Calculated properties

Q: What does r²SCAN+rVV10 give for KHg(CN)$_{3}$ (Cmcm)?
A: The magnetization M is 0.00 μ_B/atom.

Q: What does r²SCAN+U give for Na$_{2}$Fe$_{2}$MoO$_{5}$ (C2)?
A: The heat of formation is -1.78 eV/atom.

Q: What does GGA-PBE give for Ca$_{2}$Co$_{15}$Ni$_{2}$ (R$\bar{3}$m)?
A: The ρ$_{calc}$ is 7.36 g/cm³, the energy above the convex hull of competing phases is 62 meV atom⁻¹, the atomization energy per atom is 4.63 eV/atom and the density of states at the Fermi energy is 1.04 per eV per atom.

Q: What does GGA-PBE give for Hf2BSe (P63/mmc)?
A: The G is 100 GPa and the E is 243 GPa.

Q: What does GGA-PBE give for ZrCrSi (P4/nmm) (NSP calculation)?
A: The heat of formation is -0.58 eV/atom.

Task: estimate the HSEsol result for RbAs (P2$_{1}$2$_{1}$2$_{1}$).
Answer: magnetization M 0.00 μ_B/atom

Task: estimate the DD-r²SCANH result for Al$_{2}$B$_{2}$P$_{2}$O$_{11}$ (Imm2).
Answer: calculated bandgap energy 11.23 eV

Q: What does r²SCAN give for Ba$_{2}$ScUO$_{6}$ (Fm$\bar{3}$m)?
A: The ρ$_{calc}$ is 7.05 g/cm³, the energy above the convex hull of competing phases is -79 meV atom⁻¹ and the atomization energy per atom is 6.64 eV/atom.

Q: What does GGA-PBE give for Sc$_{2}$ZrNi$_{4}$Si$_{4}$ (Immm)?
A: The atomic volume is 14.3 Å³/atom.

Task: estimate the HSE06 result for vaterite-type YBO3 (C2/c).
Answer: calculated smallest valence-to-conduction band separation at the same k-point 7.22 eV, ρ$_{calc}$ 4.53 g/cm³ and energy above the convex hull of competing phases -94 meV atom⁻¹

Task: estimate the r²SCAN result for YPd3Ga2 (P6/mmm).
Answer: atomic volume 17.5 Å³/atom

Task: estimate the r²SCAN result for Os$_{3}$Ir$_{2}$Cu (P$\bar{6}$m2).
Answer: ρ$_{calc}$ 20.43 g/cm³, atomization energy per atom 7.05 eV/atom and density of states at the Fermi energy 0.72 per eV per atom

Task: estimate the LDA against the same mixture result for ThRu$_{3}$Si$_{2}$ (P6/mmm) (compare: mixture).
Answer: formation energy with respect to competing phases (LDA) 47 meV atom⁻¹

Task: estimate the r²SCAN+rVV10 result for BrCl3Gd2 (No. 156).
Answer: atomic volume 26.9 Å³/atom

Q: What does r²SCAN+U give for MnFe$_{2}$O$_{4}$ (I$\bar{4}$2m) (remark: the magnetic order is undecided)?
A: The magnetization M is 0.00 μ_B/atom.
Experimentally, MnFe2O4 (spinel, Fd-3m) has a saturation moment per atom of 0.657 μB.

Task: estimate the r²SCAN result for YPdSi (P$\bar{6}$m2).
Answer: magnetization M 0.00 μ_B/atom